LDA run on Ti-Ru compound Ti3Ru2 (#123), (101) slab, 9.0 Å film finished: work function = 3.45 eV
r2SCAN+SOC run on Ag-In-Bi compound AgInBi (#216), (110) slab, 7.2 Å film finished: work function = 4.27 eV
AM05 run on Ca2Au2Cu (Immm), (100) surface, 6.3 Å film finished: work function = 2.79 eV
HSEsol+SOC run on CuGe (copper germanide) (#194), (11-20) slab, 11.3 Å film finished: work function = 4.67 eV
r2SCAN+SOC run on SrYPt2P2 (strontium yttrium platinum phosphide) (#164), (11-20) slab, 6.1 Å film finished: work function = 3.96 eV
SOGGA run on MgNi4P2 (magnesium nickel phosphide) (#166), (10-11) slab, 9.7 Å film finished: work function = 4.54 eV
r²SCAN run on (11-20) La4N2O surface (#166), 3.6 Å film finished: work function = 2.81 eV
HSE12s run on La-Pd-Zn-Ga compound LaPdZnGa2 (#119), (100) slab, 8.7 Å film finished: work function = 3.57 eV
GGA-PBEsol run on Rb2PtTe2 (rubidium platinum telluride) (#71), (100) slab, 4.0 Å film (remark: doubtful) finished: work function = 3.34 eV
optB86b-vdW run on Y-Pd-Ag compound Y3PdAg2 (#123), (110) slab, 10.0 Å film finished: work function = 3.45 eV
r²SCAN run on (110) HfZr3CN3 surface (#99), 4.6 Å film finished: work function = 2.43 eV
BEEF-vdW run on LuAuSi (lutetium gold silicide) (#187), (11-20) slab, 6.4 Å film (remark: doubtful) finished: work function = 4.36 eV
N12 run on VW4Si10 (Fmmm), (001) surface, 11.3 Å film finished: work function = 4.09 eV
HSE run on NiSnSb (nickel tin antimonide) (#31), (110) slab, 8.7 Å film finished: work function = 4.45 eV
r2SCAN+D3(BJ) run on VSnSSe3 (#6), isolated sheet, 1 layer finished: work function = 5.82 eV
r2SCAN+SOC run on HfPt2Cu (I4/mmm), (100) surface, 4.0 Å film finished: work function = 4.74 eV
r2SCAN+SOC run on ordered ZrSe0.5Te1.5 (#164), isolated sheet, 3 layers finished: work function = 5.05 eV
BEEF-vdW run on TaNb2Ge2 (P4/mbm), (101) surface, 9.4 Å film finished: work function = 4.16 eV
r2SCAN+D3(BJ)-ATM run on RbK2PtO4 (I-4m2), (100) surface, 15.8 Å film finished: work function = 4.58 eV
GGA-PBEsol run on BaCo2Ge2 (I4/mmm), (100) surface, 9.9 Å film finished: work function = 3.79 eV
r2SCAN+D3(BJ)-ATM run on ScCuB (scandium copper boride) (#63), (100) slab, 5.1 Å film finished: work function = 4.11 eV
HSE06+D3(BJ) run on VSnSe4 (vanadium tin selenide) (#12), isolated sheet, 2 layers (remark: doubtful: this k-mesh is coarse for a metal) finished: work function = 6.09 eV
r²SCAN run on NpTe (Pm-3m), (110) surface, 7.8 Å film finished: work function = 2.79 eV
GGA-PBEsol run on Au-Cu-Sn compound Au2CuSn4 (#12), (110) slab, 7.7 Å film finished: work function = 4.28 eV